Calculated properties

Compound  Space group  Case  Theory  Remark  Result
clean cobalt (0001) surface  -  reaction [C5H7O2]* + Hf(NMe2)4 → NMe2* + [C5H7O2]Hf(NMe2)3* (Hf(NMe2)4 = tetrakis(dimethylamido)hafnium) at a full inhibitor layer of acetylacetone (enol) (bound by Hacac → C5H7O2* + ½ H2; 2.7 per nm²), 1.47 nm² surface unit cell, gas-phase pressure of 10 Pa  transition-state theory on rev-vdW-DF2//r²SCAN+rVV10  not checked against measurements; a higher saddle may lie on the way; an unconfirmed saddle; other bonds change too; the product can fall back, so it assumes a further step that takes 1 s; with estimated vibrations  lg(r_net / s⁻¹) per site, competing pathways excluded, T = 150 °C -31.5; lg(r_net / s⁻¹) per site, competing pathways excluded, T = 250 °C -27.6; lg(r_net / s⁻¹) per site, competing pathways excluded, T = 350 °C -26.1
a-Al2O3 (7.2 OH/nm²)  -  MoO2Cl2 adsorbed on a full inhibitor layer of benzenethiol (bound by PhSH + OH* → C6H5S* + H2O; 2.7 per nm²), slab cell with a surface area of 1.11 nm²  transition-state theory on r²SCAN+rVV10  not checked against measurements; one patch of a glass that a learned potential made; the slab has a lower form; with estimated vibrations  activation energy for molecular desorption from the Arrhenius equation at 400 °C 1.06 eV; log10 of the pre-exponential factor for molecular desorption in s⁻¹ at 400 °C 17.3; common logarithm of k_des in s⁻¹ for the molecularly adsorbed species leaving intact at 250 °C 7.1; common logarithm of k_des in s⁻¹ for the molecularly adsorbed species leaving intact at 400 °C 9.4; common logarithm of k_des in s⁻¹ for the molecularly adsorbed species leaving intact at 550 °C 10.8
BuNH2 adsorbed on amorphous HfO2 with 6.7 OH per nm²  -  molecularly adsorbed at 0.84 per nm²  r²SCAN+rVV10  one small patch, and a learned potential made the glass  q_ads (Bader, net) 0.06 e; change in vacuum level on adsorption -0.36 eV
2×1-reconstructed clean Si(001)  -  reaction PCl3(g) → PCl2* + Cl* (dissociative adsorption; the two halves go to opposite ends of two neighbouring dimers) at whichever two nearby dimer atoms give the lowest path (bare Si and bare Si), lateral cell area of 2.36 nm²  transition-state theory on r²SCAN+rVV10  this method missed its lab check on barriers  common logarithm of the rate constant in s⁻¹ for the adsorbed reactant to cross the barrier at 800 °C 10.8; common logarithm of the rate constant in s⁻¹ for the adsorbed reactant to cross the barrier at 1000 °C 11.1
a-InGaZnO4 at a low density of 5.53 g/cm³  -  O atom (bonded to 1 In, 1 Ga and 1 Zn; 2.72 Å from the defect) at an O vacancy holding one H (charge +1; as H on metal; the missing O was bonded to 1 Ga and 2 Zn; nearest metals Zn at 2.1 Å, Ga at 2.2 Å, Zn at 2.5 Å, Zn at 3.3 Å and Ga at 3.8 Å)  HSE06 on r²SCAN geometries  such values missed their lab check; a learned potential made the glass; includes a lasting rearrangement of the glass  ¹⁷O NMR quadrupolar coupling parameter C_Q 4.79 MHz
free-standing brookite TiO2(010) slab with 7 cation layers  -  bare slab, Miller indices for a 9.2 × 5.4 × 5.1 Å cell  r²SCAN+rVV10  not checked against measurements  average surface M–O_2c bond length 1.83 angstrom; mean Bader charge qB of μ_2-O at the surface -1.08 e; average surface M–O_3c bond length 1.94 angstrom; mean Bader charge qB of μ_3-O at the surface -1.17 e
polar orthorhombic (Pca21) HfO2 with Sr on 3.12% of the cation sites and compensating vacancies on 1.56% of the O sites  -  epitaxially strained to the (111) plane of the polar phase at +1% biaxial strain, in its own lowest-energy orientation, single Hf31SrO63 SQS  HSE06 on r²SCAN+rVV10 geometries  not checked against measurements  HOMO offset relative to the polar Pca2_1 film, with levels aligned at the anions 0.00 eV; conduction-band-minimum shift from the polar Pca21 film's value, anion-aligned 0.00 eV
the gas-phase reaction Ti(N(CH3)2)2Cl2 → TiH(N(CH3)2)Cl2 + CH3NCH2  -  -  r²SCAN+rVV10//PBE0-D3(BJ)  not checked against measurements  reaction enthalpy ΔrH at T = 298 K 234.7 kJ mol⁻¹
polar o-phase (Pca21) ZrO2 (111) film with 8 layers of metal ions and vacuum on both sides  -  polar c axis, OH⁻ groups added to the positive face and H⁺ ions to the negative face, 1 of each per 46 Å² surface cell  r²SCAN+rVV10  not checked against measurements  average metal–oxygen bond distance for O bonded to 2 cations at the positively poled surface 2.03 angstrom; mean Bader charge of 2-coordinate oxygen at the positively polarised face -1.28 e; average metal–oxygen bond distance for O bonded to 3 cations at the positively poled surface 2.19 angstrom; mean Bader charge of 3-coordinate oxygen at the positively polarised face -1.33 e; average metal–oxygen bond distance for O bonded to 4 cations at the positively poled surface 2.20 angstrom; mean Bader charge of 4-coordinate oxygen at the positively polarised face -1.35 e
single As-for-Si substitution 2.5 Å under the mixed Ni–Si termination of NiSi(111)  -  indexed with b < a < c  rev-vdW-DF2  this method missed its lab check on pure metals  substitution energy of As for Si (As referenced to gas-phase AsH3 minus 3/2 H2, Si to solid Si) -0.15 eV; impurity segregation energy, E(this site) − E(same site type 4.9 Å deep) 0.00 eV
α-cristobalite SiO2(101) with 4.9 single silanols per nm²  -  etch step (*O)3SnF + HF(g) + H2O(g) → (*O)2SnF2···*OH + H2O(g) (HF adding across the Sn-O back bond, with H2O as the proton's relay; Sn in place of the reacting Si atom), 1.63 nm² cell  HSE06-D3(BJ)//r²SCAN+rVV10 with a CCSD(T) cluster correction  not checked against measurements  E(slab with both reactants co-adsorbed) − E(slab) − ΣE(isolated molecules) -1.53 eV; E(separated products) − E(separated reactants) -0.68 eV; reaction energy ΔEr (free reactants to adsorbed products, desorption excluded) -1.38 eV; E_des of the gaseous product 0.70 eV
capture of a free electron by vapor-phase Rh(CO)(PH3) with dissociation to Rh(PH3)⁻ + CO  -  -  CCSD(T)//ωB97X-D3(BJ)  not checked against measurements; a ground state's spin is unsure  thermodynamic energy threshold E_thr at 0 K 1.35 eV
antiferrodistortive SrTiO3  -  O vacancy, charge +2, on the O site with 2 Ti at 1.96 Å and 4 Sr at 2.76 Å, atom: O with 2 Ti at 1.93 to 2.00 Å and 4 Sr at 2.67 to 2.98 Å, 2.6 Å from the defect  r²SCAN  -  ground-state q_Bader(O) -1.31 e; defect-induced change in the Bader charge on oxygen 0.00 e
MgO  No. 225  recoiling Mg atom, single 56.3 eV recoil event, 6 O nearest neighbours, 184-atom supercell at 0 K, initial velocity ~3° from [211] and 37° from the vector to one of those neighbours, aimed to miss the O atom 3.5 Å ahead by 1.1 Å  RPBE on r²SCAN geometries  not checked against measurements  maximum potential energy along the trajectory relative to the perfect crystal 40.83 eV
bare Ru(0001) substrate  -  ordered monolayer of the thiol C11H22S (R-SH → RS* + ½ H2, R = undec-10-enyl), packing density 3.97 molecules/nm², 1 per supercell  rev-vdW-DF2  not checked against measurements  energy change per molecule on reaction of the gas with the uncoated surface (negative if energy is released) -2.99 eV; energy change per unit area on reaction of the gas with the uncoated surface (negative if energy is released) -11.9 eV/nm²; work function Φ of the uncoated substrate 5.34 eV
polar orthorhombic (Pca21) ZrO2 with Mg on 3.12% of the cation sites and compensating vacancies on 1.56% of the O sites  -  epitaxially strained to the (001) plane of the polar phase at +1% biaxial strain, in its own lowest-energy orientation, single Zr31MgO63 SQS  r²SCAN+rVV10  -  Bader charge of Mg (average) 1.77 e; Bader charge of Zr (average) 2.69 e; Bader charge of O (average) -1.35 e